When rhombohedral NaPt2S3 [R-3m] is calculated with r2SCAN0, the computed band gap is 2.8 eV.

We ran PBEsol on tetragonal Ba2O4Y [I4/mmm] (fixed Ba2InO4 cell) and found that its density of states within about 0.2 eV of the Fermi level is 0.986 states/eV per atom.

We ran HSE06 on Y2ScInN4 [P4/mmm] and found that its mean electron effective mass is 0.11 electron masses.

We ran HSE06 on BaSrPb4Te6 [C2/m] and found that its highest zone-centre vibration of the computed cell is 142.2 cm⁻¹ and its energy of mixing from SrPb2Te3 and BaPb2Te3 in the Immm structure is -0.391 meV/atom.